At the hybrid DFT (HSE06) level, diffusion of zinc-site aluminum via zinc vacancies in cubic zinc sulphide [F$\bar{4}$3m] (zinc-blende, -1 charge state) shows a 3D migration barrier of 1.51 eV and a highest transition state energy for dopant hopping of 1.51 eV.
According to DFT (r2SCAN), the (001) surface of HfGe2 [Cmcm] (ending in half a plane of HfGe2 over HfGe2) has a work function φ of 4.40 eV.
At the DFT (r2SCAN) level, a (10$\bar{1}$1)-oriented surface of 211 MAX phase Ti$_{2}$AlC (terminated by a half-occupied layer of C over Al) shows an outward displacement of the outermost C atoms relative to the slab centre of -0.26 Å.
At the DFT (r2SCAN) level, a (1 1 0)-oriented surface of orthorhombic BaSi$_{6}$ON$_{8}$ [Imm2] (terminated by a half-occupied layer of Ba over N) shows an E − E$_{VBM}$ of occupied surface states of 0.24 eV, an energy separation of unfilled surface states below the conduction-band bottom of 1.24 eV and a tensile surface stress τ averaged over in-plane directions of -0.4 N/m.